DFT results

According to B3LYP-D4/C-PCM with no outer waters, aqueous C2H4NO2⁻ (singlet, protonated at amide N; ligand, in any protonation state: acetohydroxamate) has a N-H bond length of the most positive H of 1.021 Å and a zero-point energy of 171.4 kJ/mol.
According to r2SCAN+rVV10, Lu-substituted AlN in the layered hexagonal phase, kept flat, with Lu at 33.3% cation-site occupancy (wz (0001) in-plane lattice, ε∥ = -3%, 1 SQS, Al32Lu16N48) has an effective coordination number of Al of 3.3, a mean bond length of Al of 1.802 Å, an effective coordination number of Lu of 3.9, a mean bond length of Lu of 2.105 Å, an effective coordination number of N of 2.9 and a mean bond length of N of 1.844 Å.